DFT results

1. MoSSe (P3̄m1), ultrathin sheet, 4-layer slab: r2SCAN+rVV10 ionization energy 5.52 eV
2. PtPdGeSi (P21/m): PET-MAD-S 1.6 (machine-learned potential) lowest optical-branch frequency at the BZ center (negative for an imaginary mode) 62.18 cm^-1